Simulation summary

Formula  Space group  Theory  Volume [Å³ per atom]
MnCo  P-3m1  r2SCAN  10.1